Calculated properties

crystal & symmetry & case & method & remark & result \\
\hline
the reaction SiFCH3* → SiCH3* + F* on Si-terminated NiSi2(111) & - & - & harmonic transition-state theory on rev-vdW-DF2 & this method missed its lab check on barriers & log10 of the forward rate constant in s⁻¹ (200 °C) 7.0; log10 of the forward rate constant in s⁻¹ (300 °C) 8.0; log10 of the forward rate constant in s⁻¹ (400 °C) 8.6; log10 of the backward rate constant in s⁻¹ (300 °C, per site at unit coverages) 5.7 \\
a free-standing (001) film of 2 cation layers cut from polar orthorhombic (Pca21) Hf0.5Zr0.5O2 & - & polar axis c, Hf and Zr in alternate planes, with 2 H2O taken up on each face per 26 Å² cell & one-shot HSE06 on r2SCAN+rVV10 orbitals and geometries & not checked against measurements & energy of the crystal that it was cut from relative to the bulk monoclinic (P21/c) phase 66.7 meV per cation \\
F-terminated m-ZrO$_2$($\bar{1}$11) (18.0 F nm⁻²) & - & reaction Zr* + 4 F* + TMEDA(g) → Zr vacancy + ZrF4(TMEDA)(g) (TMEDA = tetramethylethylenediamine) at a top Zr atom (originally bonded to already come out onto the surface, 6.4 Å from its site, and has 6 F), restructured surface, 1.33 nm² supercell & r2SCAN+rVV10 & not checked against measurements; the surface has many rebuilt forms, and lower ones may exist; the surface is metastable, as it has a lower form & overall reaction energy per atom removed 0.49 eV \\
C-type Y$_2$O$_3$ & - & Zn incorporated on the Y sublattice (Zn$_{\mathrm{Y}}$), at the 24d position, 6 × O at ⟨d⟩ = 2.28 Å & r2SCAN with HSE06 band edges & the carriers may be the host's own; a charge may not be stable; the host's gap may be too narrow; the carriers probably lie mostly on the host's atoms; this method missed its lab check & transition level above valence band (-1/-3) 5.34 eV; transition level below conduction band (-1/-3) 0.31 eV \\
gas-phase dissociation MoO2Cl2(NMe3)⁻ → MoO2Cl2⁻ + NMe3 & - & - & ωB97M-V//ωB97X-D3(BJ) & not checked against measurements & dissociation energy at 0 K 0.52 eV \\
thermal ALD of NiAl on Al/Ni-terminated NiAl(110) from Ni(tmeda)Cl2, then Al(C2H5)3 & - & doses: 10 Pa for 2 s then 100 Pa for 10 s, with 5 s purges, tmeda: tetramethylethylenediamine & a mean-field microkinetic model on optB88-vdW//rev-vdW-DF2 (worse than guessing on published processes) & this model missed its lab check; the model has no sink for the precursor's carbon, so any that stays limits growth; self-limited growth, off the film's composition, with solid C favoured & net Al growth per cycle (100 °C) 0.00 atoms/nm²; net Ni growth per cycle (100 °C) 4.0 atoms/nm² \\
a-InGaZnO$_4$ obtained at a quenching rate of 3 K ps⁻¹ & - & In atom (neighbours O at 2.07, 2.08, 2.21, 2.27, 2.31 and 2.37 Å; nearest metal Zn at 3.06 Å; 4.49 Å from the defect) at an O vacancy (charge +1; the missing O was bonded to 1 In, 1 Ga and 1 Zn; nearest metals Ga at 1.6 Å, Zn at 1.8 Å, In at 2.0 Å, Zn at 3.4 Å and In at 3.4 Å) & HSE06 on r2SCAN geometries & a learned potential made the glass; this form is never the stable one in HSE06 & net s spin on the atom (in its PAW sphere) 0.005 electrons; net p spin on the atom (in its PAW sphere) 0.003 electrons; net d spin on the atom (in its PAW sphere) 0.001 electrons \\
initially clean TiN(100) with 22.4 F atoms added per nm² & - & recoil ejection of F from the surface, single recoil event of 5.929 eV, outermost F knocked outward at 0° to the surface normal, 1 F-Ti bond to the substrate, 0.71 nm² supercell at 0 K & r2SCAN molecular dynamics & - & kinetic energy of the F along the normal (at 7.34 fs) 4.21 eV; kinetic energy of the F along the normal (at 16.66 fs) 2.33 eV; kinetic energy of the F along the normal (at 29.38 fs) 1.26 eV; kinetic energy of the F along the normal (at 42.86 fs) 0.90 eV; kinetic energy of the F along the normal (at 59.7 fs) 0.72 eV \\
In-Zn-O in the amorphous phase (In:Zn at. ratio 1:5) & - & Zn atom (bonded to 4 O; 3.57 Å from the defect) at interstitial H (charge -1; as H on metal; nearest metals Zn at 1.7 Å, Zn at 1.9 Å, Zn at 2.3 Å, Zn at 2.6 Å and Zn at 3.1 Å) & HSE06 on r2SCAN geometries & such values missed their lab check; a learned potential made the glass; usually not the lowest form at this charge & quadrupole coupling C_Q of ⁶⁷Zn 24.5 MHz \\
the gas-phase dissociative electron attachment e⁻ + PCl2(SMe) → PCl(SMe) + Cl⁻ & - & - & B2GP-PLYP-D3(BJ)//ωB97X-D3(BJ) & not checked against measurements & thermochemical threshold energy at 0 K -0.28 eV \\
AlN & P63mc & ordered alloy with Si on 1 of 8 Al sites, wurtzite structure, neutral Al7SiN8 cell of symmetry P3m1, in shear on (10-10) along [-12-10], other stresses relaxed & r²SCAN & - & strain normal to the plane (at 21% shear strain) 3.4 %; strain normal to the plane (at 24.5% shear strain) 4.1 %; strain normal to the plane (at 28% shear strain) 4.6 % \\
aqueous conversion of [WO2F3(H2O)]⁻ (distorted octahedral, singlet) to [WO2F3]⁻ (trigonal bipyramidal, singlet) & - & H₂O(l) used to balance the equation & LC-ωPBE-D3(BJ)/SMD//B3LYP-D4 with no outer waters & not checked against measurements & standard Gibbs energy change at 25 °C 1.0 kJ/mol \\
beta-Si3N4 & P63/m & Al on Si's site next to interstitial O, charge +1, spin 1, about C1 symmetry & r2SCAN on HSE06 geometries & - & net spin on all the Al atoms -0.01 electrons; net spin on all the N atoms 1.65 electrons; net spin on all the O atoms 0.37 electrons; net spin on all the Si atoms -0.01 electrons \\
solid Zn(tmeda)(C8H4F3O2S)2 (C8H4F3O2S has SMILES O=C(C=C([O-])C(F)(F)F)c1cccs1) & - & molecular crystal, space group P21/c, 4 formula units per primitive cell & r2SCAN+rVV10//rev-vdW-DF2 & the same calculation in rev-vdW-DF2 missed its lab check on differences between like compounds & static sublimation energy (no vibrations) 169.0 kJ/mol; sublimation enthalpy at 298 K 163.6 kJ/mol \\
Ga-Zn-O in the amorphous phase (Ga:Zn at. ratio 1:5) & - & Zn atom (neighbours O at 1.94, 1.96, 2.00 and 2.09 Å; nearest metal Ga at 2.86 Å; 4.67 Å from the defect) at an O vacancy holding one H (charge 0; as H on metal; the missing O was bonded to 1 Ga and 3 Zn; nearest metals Ga at 1.7 Å, Zn at 2.1 Å, Zn at 2.1 Å, Zn at 2.5 Å and Ga at 3.2 Å) & HSE06 on r2SCAN geometries & a learned potential made the glass; this form is never the stable one in HSE06 & net s spin on the atom (in its PAW sphere) 0.001 electrons; net p spin on the atom (in its PAW sphere) 0.001 electrons; net d spin on the atom (in its PAW sphere) 0.001 electrons \\
ThSi2-type BaGe2 & I41/amd & r2SCAN structure & r2SCAN + SOC & - & mean Fermi velocity 4.89 ×10⁵ m/s \\
Si(100)-(2×1):H with H–Si–Si–H dimers & - & surface Si atom (bonded to H and 2 Si, and to Sn of the adsorbate; level with the adsorbate-free surface's top heavy atom) beside reacted SnCl4 (split into Cl3Sn (on Si) and Cl (on Si)), adsorption density 0.85 nm⁻² & r2SCAN+rVV10 & other products may be lower & bond length Si-H 1.50 Å; bond length Si-Si 2.35 Å; bond length Si-Sn (to the adsorbate) 2.58 Å \\
TiO$_2$:Al (rutile, 2 Al_Ti + 1 V_O in 16 f.u.) & - & lowest arrangement found, (110) film strained 50% of the way to the lattice of MoO2, space group Cm, the ideal rutile cell's axes a ≤ b, single domain at 0 K and fixed strain & PBEsol & the same calculation in r2SCAN+rVV10 missed its lab check; the rutile cell can't hold a distortion that may lower it; for one orientation of the dopants; the cell is polar, so this may be a frozen ferroelectric's response; undoped rutile TiO2 comes out much too soft & permittivity between fields of ±1 MV/cm (normal to the film) 69.2; polarization induced by 1 MV/cm (normal to the film, in the stiffer sense) 6.03 μC/cm²; energy density stored at 1 MV/cm (normal to the film, in the stiffer sense) 2.91 J/cm³ \\
aqueous-phase silicon–nitrogen bond scission by two HF in silicon nitride modeled as the Si(OH)$_3$-NHSiH$_3$ cluster & - & extra explicit H2O: 3, etchant: 1 mol/L, preassociated, mechanism: associative & r2SCAN-D4/SMD//B3LYP-D4 & this method missed its lab check; ωB97M-V's Si-N barriers are far below those from measured etch rates & Gibbs energy barrier at 25 °C (largest rise from the reactants or any minimum reached first) 28.4 kJ/mol; log10 of the Eyring rate per bond in s⁻¹ (25 °C, 1 mol/L of preassociated etchant) 7.8 \\
O vacancy with added N near the amorphous HfO$_2$/amorphous In$_2$O$_3$ interface & - & a-HfO$_2$ side of interface 1, d = 5.4 Å & r²SCAN & one site in one model; a nearby site is lower; a lower state of another sort isn't counted; a lower structure may be missing; not checked against measurements & binding energy (positive if bound) relative to a free N atom (Fermi level at the CBM of amorphous In2O3) 3.23 eV \\
V_Al on Al-terminated I4/mmm Al$_4$Ca(101) & - & unreconstructed surface, lowest-energy termination & RPBE + transition-state theory with r2SCAN vibrations & the same calculation in r2SCAN missed its lab check on pure metals' adatoms; the barrier is too low for transition-state theory; this ideal face wouldn't be stable in equilibrium & log10 of the defect's own diffusion coefficient in cm²/s at 300 °C (along [010]) -2.5; log10 of the surface mass-transport diffusivity δD in cm³/s at 100 °C (along [010], stoichiometric crystal) -14.3; log10 of the surface mass-transport diffusivity δD in cm³/s at 300 °C (along [010], stoichiometric crystal) -12.2; log10 of the surface mass-transport diffusivity δD in cm³/s at 400 °C (along [010], stoichiometric crystal) -11.6 \\
zinc oxide (ZnO) & - & Ni at an interstitial site (Ni$_{\mathrm{i}}$) & r2SCAN with HSE06 band edges & a lower state may be missing; a further charge may be stable & highest stable charge 2 e; lowest stable charge 0.00 e \\
CO(ads) on Mo(110) & - & - & rev-vdW-DF2 & this method missed its lab check & adsorption energy (negative if bound) -1.97 eV; formation energy (against CH4(g), H2O(g) and H2(g)) 0.78 eV \\
gas-phase reaction GaH2(OEt) → GaH3 + MeCHO & - & - & ωB97M-V//PBE0-D3(BJ) & not checked against measurements & reaction enthalpy at 298 K 124.0 kJ/mol; Gibbs energy of reaction at 298 K and 1 bar 81 kJ/mol; Gibbs energy of reaction at 500 K and 1 bar 51 kJ/mol; Gibbs energy of reaction at 700 K and 1 bar 22 kJ/mol \\